Crystal & Space group & Functional & Result \\
\hline
BaIn6 & Cmmm, No. 65 & r2SCAN, for the best-conducting or the mean polarisation & energy of the lowest plasmon for the best-conducting or the mean polarisation 10.44 eV \\
ordered Mg0.5Zn0.5Ag & P4/mmm, No. 123 & r²SCAN & calculated band gap 0.00 eV \\
CsSn5 & P6/mmm, No. 191 & GGA-PBEsol & calculated band gap 0.00 eV \\
Tl2ZnGeSe4 & I-42m & HSE & calculated band gap 0.92 eV \\
AlSbO4 & P-421m & the Wannier-Mott model (on r2SCAN's masses and permittivity) & binding energy of the exciton by the Wannier-Mott model 0.270 eV; radius of the exciton by the Wannier-Mott model 7.2 Å \\
NaScRhH6 & F-43m, No. 216 & anisotropic Eliashberg theory in r2SCAN & superconducting temperature by anisotropic Eliashberg theory in r2SCAN 2.1 K \\
half-Heusler LiZnAs & F-43m & HSE06, on the structure from r2SCAN+rVV10 & electronic permittivity in HSE06 9.58 \\
Mg2NF & Pmma, No. 51 & r2SCAN, of the electrons alone, at long wavelengths & refractive index 1.890; birefringence 0.022 \\